* Mg16PS15 [Fmm2], (010) surface: DFT (r2SCAN) surface energy 0.63 J/m2
* Hf3 Ni7 (2-21) [P-1], spin-restricted: DFT (r2SCAN) surface energy 2.46 J/m2
* Cu3Ga3Te4Se2 [C2], (60-1) surface: r2SCAN+rVV10 surface energy 0.56 J/m2
* melilite-type Ba2CoGe2O7 (001): DFT (r2SCAN) surface energy 0.91 J/m2
* pyrite-type PtP2 (210) [Pa-3]: DFT (r2SCAN) (remark: may be polar) surface energy 1.96 J/m2
* ullmannite-type BiIrSe (110): DFT (r2SCAN) surface energy 1.16 J/m2
* Ca1 Cu2 O2 (100) [I4_1/amd], differently terminated: r2SCAN+U+rVV10 (remark: may be polar) surface energy 1.16 J/m2
* gamma-MoC (10-11) [P-6m2]: DFT (r2SCAN) surface energy 3.51 J/m2
* S2 Sb1 Sc4 (131) [Cmcm]: r2SCAN+rVV10 surface energy 1.16 J/m2
* La3 P4 Pd4 (107) [Immm]: DFT (r2SCAN) surface energy 1.01 J/m2
* Hf1 Mn1 Si1 (101) [Pnma]: DFT (r2SCAN) surface energy 2.37 J/m2
* Ba4 O1 Zn1 (110) [Cmcm]: DFT (r2SCAN) surface energy 0.31 J/m2
* La2Ni2In [P4/mbm], (110) surface, no spin: DFT (r2SCAN) surface energy 1.02 J/m2
* Ag1 Al1 S2 (11-20) [P3m1]: DFT (r2SCAN) surface energy 0.45 J/m2
* F2 N5 P1 S3 (70-71) [R3m]: r2SCAN+rVV10 surface energy 0.14 J/m2
* Zr4CN3 [R-3m], (01-15) surface: r2SCAN+rVV10 surface energy 2.24 J/m2